r2SCAN+rVV10 predicts that Tl(0001) on a MgTiO3(10−14) substrate (remark: this method failed a lab check: a work of adhesion's change between two substrates) has a work of separation of 0.470 J/m², a work of adhesion (at most twice the metal's surface energy) of 0.471 J/m² and a contact angle of 89.8 degrees.
r2SCAN+rVV10 predicts that C15 NdMg2(100) on a cubic Si(100) substrate (remark: this method failed a lab check: work of separation) has a work of separation of 2.79 J/m².
r2SCAN+rVV10 gives Ru(0001) on a tetragonal zirconia-structured HfO2(101) substrate (remark: this method failed a lab check: a work of adhesion's change between two substrates) a work of separation of 1.68 J/m², a work of adhesion (at most twice the metal's surface energy) of 1.68 J/m² and a contact angle of 119 degrees.
r2SCAN+rVV10 predicts that orthorhombic CaTiO3(010) on a cubic GaP(100) substrate, coincidence cell 2 has a work of separation of 1.36 J/m², a shortest distance across of 1.87 Å and an interface dipole of -0.324 eV.
r2SCAN+rVV10 gives α-SrTa2O6(001) on a cubic Si(110) substrate a work of separation of 1.34 J/m², a shortest distance across of 1.75 Å and an interface dipole of -1.99 eV.
r2SCAN+rVV10 predicts that cubic ScAs(100) on a rock-salt MgO(100) substrate (remark: this method failed a lab check: work of separation) has a work of separation of 0.520 J/m².
r2SCAN+rVV10 gives cubic Y2Ti2O7(100) on a monoclinic BiVO4(010) substrate a work of separation of 1.07 J/m², a shortest distance across of 2.07 Å and an interface dipole of -0.296 eV.
r2SCAN+rVV10 predicts that tetragonal Ga2AsP(100) [zincblende (110)] on a tetragonal AgAuF4(110) substrate has a work of separation of 0.873 J/m², a shortest distance across of 2.04 Å and an interface dipole of 0.232 eV.
r2SCAN+rVV10 predicts that orthorhombic ZrGe2(010) on a tetragonal ZrO2(101) substrate, coincidence cell 3 (remark: this method failed a lab check: work of separation) has a work of separation of 1.40 J/m².
r2SCAN+rVV10 gives monoclinic Cu2SiS3(010) on a cubic BeSe(110) substrate a work of separation of 1.38 J/m², a shortest distance across of 2.08 Å and an interface dipole of 0.485 eV.
r2SCAN+rVV10 gives orthorhombic RuB2(001) on a cubic TiN(100) substrate a work of separation of 3.05 J/m², a shortest distance across of 2.13 Å and a contact potential of 0.661 eV.
r2SCAN+rVV10 gives P-3m1 Ni2In3(01-11) on P4mm BaTiO3(100) (remark: this method failed a lab check: work of separation) a work of separation of 1.07 J/m².
r2SCAN+rVV10 gives P42/n Hf3Ge(100) on Pm-3m TbMg(100) a work of separation of 2.86 J/m², a shortest distance across of 2.98 Å and a contact potential of 0.709 eV.
r2SCAN+rVV10 predicts that tetragonal W5Si3(101) on a trigonal CaMg2Sb2(0001) substrate (remark: this method failed a lab check: work of separation) has a work of separation of 1.87 J/m².
r2SCAN+rVV10 gives cubic BaZrO3(100) on a cubic GaP(110) substrate a work of separation of 0.687 J/m², a shortest distance across of 1.89 Å and an interface dipole of -1.27 eV.
r2SCAN+rVV10 predicts that cubic FeCo(110) on a cubic AlP(110) substrate (remark: this method failed a lab check: work of separation) has a work of separation of 2.72 J/m².
r2SCAN+rVV10 gives monoclinic MoO2(010) on a trigonal ZrS2(0001) substrate (remark: this method failed a lab check: work of separation) a work of separation of 0.177 J/m².
r2SCAN+rVV10 predicts that rhombohedral CaMgC2O6(10-14) on a rhombohedral Ba2PCl(01-12) substrate has a work of separation of 0.438 J/m², a shortest distance across of 2.66 Å and an interface dipole of 1.55 eV.
r2SCAN+rVV10 predicts that Fm-3m NaI(110) on P21/m ZrSe3(001) has a work of separation of 0.224 J/m², a shortest distance across of 3.23 Å and an interface dipole of 0.154 eV.
r2SCAN+rVV10 gives tetragonal WSi2(110) on a cubic LuS(100) substrate a work of separation of 2.13 J/m², a shortest distance across of 2.83 Å and a contact potential of 1.87 eV.
r2SCAN+rVV10 predicts that Cmcm MgTi2O5(001) on P63/mmc BaAgSb(10-10) has a work of separation of 0.490 J/m², a shortest distance across of 2.25 Å and an interface dipole of -0.609 eV.
r2SCAN+rVV10 gives fluorite ThO2(110) on a cubic ZnS(110) substrate a work of separation of 1.30 J/m², a shortest distance across of 1.99 Å and an interface dipole of -3.08 eV.
r2SCAN+rVV10 predicts that Mo(110) on a MoN(0001) substrate has a work of separation of 4.98 J/m², a work of adhesion (at most twice the metal's surface energy) of 4.98 J/m², a contact angle of 61.4 degrees and a spacing of 0.983 Å.
r2SCAN+rVV10 predicts that face-centered cubic Ag(110) on a tetragonal Nb5Se4(110) substrate has a work of separation of 1.17 J/m², a shortest distance across of 2.68 Å and a contact potential of 0.501 eV.